First-principles data

Within r²SCAN, the (221) facet of Hf₂NbGe₂ (space group P4/mbm) is found to have a vacuum work function of 4.08 eV.
Within r²SCAN+rVV10, potassium metatantalate (space group Pm3̄m) is found to have a modulus of rigidity of 137 GPa and an E-modulus of 339 GPa. When it is measured, the shear modulus is 124 GPa and the Young's modulus is 316 GPa.
Within r²SCAN, Pd₃Cu₁₃ (space group Amm2) is found to have an atomic volume of 12.2 A^3/atom.
The (321) facet of Zr₄PtGa (space group I422) was studied in r²SCAN, where its surface energy σ equals 1.87 J/m2.
Within r²SCAN, Sc₂Tc₃Si₄ (space group P2₁/c) is found to have a magnetic moment of 0.00 μB/atom.
Within r²SCAN, Sc₂Ti₃Si₄ (space group P2₁/c) is found to have a ρ_calc of 3.88 g/cm³, an E_compound − E_competing phases of -32 meV per atom, a cohesive energy of the solid of 5.40 eV per atom and an electronic DOS g(E_F) of 0.70 per eV per atom.
Within r²SCAN, the (010) surface of Y5Ge6 (space group Cmmm) is found to have a surface energy σ of 0.79 J/m2.
Within HSE06, YInSe₃ (space group R3m) is found to have a formation enthalpy of -1.38 eV per atom.
Within r²SCAN+rVV10, pucherite (bismuth vanadium tetraoxide) is found to have a modulus of rigidity of 40 GPa and an E-modulus of 106 GPa.
Within r²SCAN0, Y₈MoSi₇O₂₈ (space group Cm) (remark: the magnetic order is undecided) is found to have a largest local moment of 0.94 μB and a magnetisation μ_0M of 0.04 T.
ZrFe₃Ge₂ (space group P6/mmm) was studied in r²SCAN, where its magnetic moment equals 0.00 μB/atom.
LaCu₄Zn₂ (space group I4/mmm) was studied in r²SCAN+rVV10, where its bulk elastic modulus equals 106 GPa.
Within r²SCAN, Sc3Pd2In3 (space group P-62m) is found to have a bulk elastic modulus of 93 GPa.
Pr₂C₂Te (space group C2/c) was studied in r²SCAN, where its formation enthalpy equals -0.90 eV per atom.
hafnium zirconate (space group P2₁) was studied in r²SCAN+rVV10, where its atomic volume equals 11.2 A^3/atom.
Within r²SCAN, TiNbB₂ (space group Amm2) is found to have a formation enthalpy of -0.88 eV per atom.
Within r²SCAN, CaRu2P2 (space group I4/mmm) is found to have a formation enthalpy of -1.03 eV per atom.
spinel cobalt rhodium oxide was studied in r²SCAN, where its atomic volume equals 11.0 A^3/atom.
The (103) facet of LaIr₅Si₂ (space group Immm) was studied in r²SCAN, where its vacuum work function equals 4.41 eV.
Within r²SCAN, Ag₁₈PdN₆Se₅O₁₈ (space group P3) (no spin) is found to have an atomic volume of 14.7 A^3/atom.
Ba₇Sr₈VO₁₆ (space group R3̄m) was studied in r²SCAN0 (remark: the magnetic order is undecided), where its largest local moment equals 2.50 μB, its magnetisation μ_0M equals 0.00 T and its energy of the lowest non-ferromagnetic order relative to the ferromagnetic state equals -1 meV per magnetic atom.
Within the study of a defect (r²SCAN, against HSE06's band edges), interstitial K in ZnIn2SnSb4 (space group I-42m) is found to have a defect formation enthalpy at mid-gap E_F under the growth conditions most favourable to the defect of 1.60 eV and an interstitial formation energy at mid-gap (elemental reference) of 0.36 eV.
Within RPBE, the (001) facet of LiCa₄Ag₃ (space group Pmm2) (remark: relaxed again to a volume 8% larger than its try's) is found to have a RPBE-calculated nitrogen adsorption energy ΔE_N* of -1.41 eV.
Zr₅C₃Bi₂ (space group R3̄m) was studied in r²SCAN, where its bulk elastic modulus equals 139 GPa.